{"formula": "monoclinic Mg1 Pb2 S6 Zn3", "sg": "Pm", "xc": "PBEsol", "remark": "doubtful", "electron band mass [m_e]": 0.55}